Calculated properties

CdHg₂S₄Zn (Cm) by SOGGA11-X → theoretical E_gap 3.09 eV
carbon diselenide (C2/c) by HSE06+D3(BJ) → theoretical E_gap 2.54 eV